DFT results

Q: What does r2SCAN meta-GGA give for Y(HSO4)3·H2O in P-1?
A: The nearest neighbours (H–O) is 0.97 Å, the nearest neighbours (S–O) is 1.45 Å and the nearest neighbours (Y–O) is 2.30 Å.

Q: What does r2SCAN meta-GGA give for Tl2PdRhLi4 in P-4m2, tetragonal?
A: The nearest neighbours (Li–Tl) is 2.73 Å, the nearest neighbours (Rh–Tl) is 2.73 Å, the nearest neighbours (Li–Li) is 2.76 Å and the nearest neighbours (Li–Pd) is 2.76 Å.